crystal; theory; remark; E_m of the substitutional Sn–Rh vacancy pair along [1-10] [eV]; E_m of the substitutional Sn–Rh vacancy pair along [11-4] [eV]; energy barrier for Sn interstitial or interstitialcy migration along [1-10] [eV]; energy barrier for Sn interstitial or interstitialcy migration along [11-4] [eV]
diffusion of tin atoms along the Σ9 coincidence-site-lattice symmetric tilt boundary (221)[1-10] in fcc rhodium; RPBE; the same calculation in r2SCAN missed its lab check; 1.41; 1.70; 0.86; 1.32